Simulation summary

Formula	Symmetry	System	Functional	Remark	Substitution energy [eV]
NaAlSi	P4/nmm	Fe substituting for Al, under +0.75% of biaxial strain in the (001) plane, 1 in 8	PET-OMat-S (machine-learned potential)	-	0.51
LiSb	P4/mmm	Au substituting for Li, 1 in 16	PBEsol	doubtful	1.37
Zr2TaC2N	I4/mmm	point defect Ti_Zr, 1 out of 10	PBEsol	-	0.16
Pb2SSe	R-3m	Te substituting for Se, 1 in 7	SevenNet-l3i5 (machine-learned potential)	-	0.41
WMo2	I4/mmm	point defect Ta_Mo, 1 out of 18	PBEsol	-	-0.44
TaMoS4	P-6m2	Br substituting for S (next to 3 Ta), 1 in 16	LDA	doubtful: it includes the strain energy of another functional's geometry	-0.34
Ga3AlO6	Cm	N substituting for O (site 2 of 6), 1 in 18	PBE	-	4.29
TiP-type ZrAs	P6_3/mmc	point defect Si_As (site 2 of 2), 1 out of 16	PBE	-	1.09
YPtSb	F-43m	point defect As_Sb, 1 out of 8	PBEsol	doubtful: it includes the strain energy of another functional's geometry	0.40
CdSn5O6	Pmm2	Sb substituting for Sn (site 2 of 3), 1 in 10	PBE+D3	-	0.74
NbMoS4	Cm	As substituting for S (site 1 of 4), 1 in 24	PBE+D3(BJ)	-	1.94
Cd2Zn2SiGeS8	C2/m	Sb substituting for Ge, 1 in 4	PET-OMat-S (machine-learned potential)	-	0.18
MoSnSi	P3212	Al substituting for Sn, 1 in 9	rev-vdW-DF2	doubtful: it includes the strain energy of another functional's geometry	-1.81
AlCo	P-6m2	point defect Fe_Co, 1 out of 18	PET-OMat-S (machine-learned potential)	-	0.27
CoNiAl2	P4/mmm	point defect Ga_Co, 1 out of 8	PBEsol	-	1.77
ScVSe2Te2	P-6m2	point defect Bi_Se, 1 out of 8	LDA	doubtful: it includes the strain energy of another functional's geometry	1.56
trigonal Te	P3_121	point defect Sb_Te, 1 out of 27	PBE+D3(BJ)	doubtful	-0.10
Ge2Si3C3Sn2	P3m1	point defect N_C (site 1 of 3), 1 out of 9	r²SCAN	doubtful: it includes the strain energy of another functional's geometry	-0.35
GeBiSbTe4	R3m	point defect P_Te (next to 3 Bi), 1 out of 16	rev-vdW-DF2	-	0.94
YAg2	I4/mmm	point defect Ta_Y, 1 out of 9	PBE	doubtful: it includes the strain energy of another functional's geometry	2.85
SnMgTiTe4	-	Al substituting for Sn in a sheet, 1 in 4	PBE	-	0.16
Pt4NiSi5	P3m1	point defect Au_Pt (site 2 of 4), 1 out of 12	LAK	doubtful: it includes the strain energy of another functional's geometry	1.56
langasite-type Ba3Zn3P2TeO14	-	point defect Bi_P, 1 out of 4	PBE	doubtful	7.67
Mg2ZnO3	P3m1	point defect Al_Zn (site 1 of 2), 1 out of 6	revPBE	doubtful: it includes the strain energy of another functional's geometry	-2.02
Al6PAs3Sb2	P1	point defect Ge_As (site 3 of 3), 1 out of 6	SevenNet-0+D3(BJ) (machine-learned potential)	-	1.06
Ge5Si	I-4m2	point defect Al_Si, 1 out of 5	PBE	doubtful	0.25
BiSbSe3	-	point defect Ti_Bi in a sheet, 1 out of 4	PBE	doubtful: it includes the strain energy of another functional's geometry	-1.36
SnSi4C5	P3m1	point defect Ge_Si (site 3 of 4), 1 out of 12	r²SCAN	doubtful: it includes the strain energy of another functional's geometry	1.12
Ti4C3N	Pm-3m	point defect F_N, 1 out of 4	PBEsol	-	-0.88
Pb4S2SeTe	R3m	point defect Br_Se, 1 out of 4	PET-OMat-S (machine-learned potential)	-	-0.32
ScInAl2O6	R3	point defect Ge_Al (site 1 of 2), 1 out of 8	r²SCAN	doubtful: it includes the strain energy of another functional's geometry	6.29
CaCrF4	I4/mcm	H substituting for F, 1 in 16	PBEsol	-	4.47